Calculated properties

## orthorhombic Pd3Ni2CoTi6 (space group Cmmm)
r²SCAN results
remark: doubtful: the cell and its end members may not have kept one structure
mixing enthalpy with respect to P4/mmm Ti2CoPd and P4/mmm Ti2NiPd: 2.599 meV atom⁻¹